Simulation summary

crystal & system & method & remark & result \\
\hline
aqueous Si–N cleavage of the Si(NH2)2F-N(SiH3)2 cluster model of SiN_x with water as the reactant and H3PO4 as the promoter & 3 additional explicit water molecules, 1 M etchant, associative mechanism & ωB97M-V/SMD//B3LYP-D4 & this method missed its lab check & Gibbs free energy of association of the separated reactants into the reactant complex at 25 °C 23.8 kJ mol⁻¹; Gibbs free energy of the first transition state (Si-O bond formation) relative to the separated reactants at 25 °C 26.1 kJ mol⁻¹; relative free energy ΔG of the adduct IM1 at 25 °C (separated reactants taken as zero) 8.9 kJ mol⁻¹; Gibbs free energy change from the separated reactants to the second intermediate, an adduct, at 25 °C -9.2 kJ mol⁻¹; relative Gibbs energy of the third transition state (hydrogen transfer, 25 °C, separated reactants = 0) -8.9 kJ mol⁻¹; Int3 adduct free energy vs. free reactants (25 °C) -40.2 kJ mol⁻¹ \\
breaking of the Si–N bond by aqueous HF plus H3O⁺ in a Si(OSiH3)2(OH)-NHSiH3 cluster representing silicon oxynitride & 3 additional explicit water molecules, 1 M preassociated etchant, associative pathway & ωB97M-V/SMD//B3LYP-D4 & this method missed its lab check & Gibbs free energy of association of the separated reactants into the reactant complex at 25 °C 15.8 kJ mol⁻¹; Gibbs energy of activation for TS1 measured from the separated reactants (Si-F formation and H transfer, 25 °C) 27.4 kJ mol⁻¹; free energy of the adduct intermediate relative to the isolated reactants at 25 °C -14.7 kJ mol⁻¹; G_rel(TS2) at 25 °C (Si–N bond rupture, isolated reactants = 0) 2.3 kJ mol⁻¹; relative Gibbs energy of the post-reaction complex (25 °C, separated reactants as zero) -57.6 kJ mol⁻¹ \\
the aqueous cleavage of the Si-N bond of SiCl(OH)2-NHSiH3 (a cluster model of nitride with leftover Cl) by HF2⁻ & 3 further explicit waters, etchant at 1 mol/L & r2SCAN-D4/SMD//B3LYP-D4 & this method missed its lab check & Gibbs free energy of association of the separated reactants into the reactant complex at 25 °C -0.8 kJ mol⁻¹; relative Gibbs energy of the post-reaction complex (25 °C, separated reactants as zero) -57.0 kJ mol⁻¹ \\
the aqueous oxidation of the Ge-H bond of Ge(GeH3)(OH)2-H (a cluster model of germanium) by H2O2 & 3 further explicit waters, etchant at 1 mol/L, one-step oxidation & PBE0-D3(BJ)/SMD//B3LYP-D4 & this method missed its lab check & Gibbs free energy of association of the separated reactants into the reactant complex at 25 °C 13.3 kJ mol⁻¹; free energy barrier from the separated reactants at 25 °C for forming Ge–O and H–O bonds and breaking Ge–H and O–O bonds with transfer of 4 H 126.1 kJ mol⁻¹; relative Gibbs energy of the post-reaction complex (25 °C, separated reactants as zero) -361.7 kJ mol⁻¹ \\